Computed values

[HSE] Cd2SnSiAs4 (I-4): electron band mass = 0.06 m_e
[RS-DDH] orthorhombic ZrPbO4 (Cmmm), at the lattice parameters of ZrSnO4: theoretical lowest direct band-gap energy E_dir = 3.260 eV
[r²SCAN+rVV10] rhombohedral Fe2Co2Al (R-3m): magnetic moment per atom = 1.69 Bohr magnetons per atom
[GGA-PBEsol] rhombohedral Li4NCl (R-3m), biaxially strained by -1% in the (0001) plane: ΔE vs. the undeformed cell = 0.928 meV per atom, average in-plane stress (tensile positive) = -1.205 GPa
[SevenNet-0+D3(BJ) (machine-learned potential)] Mg2ZnO3 (P-3m1): cell volume per atom = 9.5 A^3/atom
[HSE] tetragonal Gd3RhZn2 (P4/mmm): cell volume per atom = 22.7 A^3/atom
[WC] trigonal V2TiSiC4 (P3m1), under uniaxial strain of +1.5% in the [0001] direction: density of states within about 0.2 eV of the Fermi energy = 0.550 states/eV per atom, ΔE vs. the undeformed cell = 1.799 meV per atom, tension-positive uniaxial stress = 3.486 GPa
[HSE] trigonal RbLiSnCl6 (P312), biaxially strained by +0.8% in the (0001) plane: theoretical band gap = 4.46 eV
[GGA-PBEsol] SbAsO4 (I41/a): electron band mass = 0.57 m_e
[GGA-PBEsol] rhombohedral CsNdSe2 (R-3m): cell volume per atom = 33.2 A^3/atom
[SevenNet-0 (machine-learned potential)] HfTi2PtAu2Al3 (Amm2): softest optical mode frequency at q = 0 (negative if unstable) = 59.83 cm-1
[PET-OMAD-S (machine-learned potential)] WV2TaC4 (Pmm2): cell volume per atom = 9.8 A^3/atom
[GGA-PBEsol] rock-salt ScS (Fm-3m), +1.2% uniaxial strain along [110]: density of states within about 0.2 eV of the Fermi energy = 0.510 states/eV per atom, average band velocity magnitude at EF = 7.446 10⁵ m/s, ΔE vs. the undeformed cell = 0.920 meV per atom, tension-positive uniaxial stress = 1.446 GPa
[MACE-MPA-0 (machine-learned potential)] tetragonal CrWPt10 (I4/mmm): isotropic shear modulus μ (Hill approximation) = 69.46 GPa, Young's modulus (Voigt–Reuss–Hill average) = 191.0 GPa, highest phonon frequency at q = 0 for the cell used in the calculation = 228.9 cm-1, excess enthalpy over a mechanical mixture of P4/mmm CrPt5 and P4/mmm WPt5 = 2.638 meV per atom, νH = 0.375, longitudinal wave speed cL in a polycrystal = 4.203 km s⁻¹
[r²SCAN+D3(BJ)] monoclinic HfPt2S6 (C2/m): hole effective mass (harmonic mean over directions) = 1.383 m_e
[GGA-PBEsol] monoclinic LiO2Cl (C2/c): transverse acoustic velocity vT in polycrystalline form = 2.279 km s⁻¹, θD from elastic constants = 332.1 K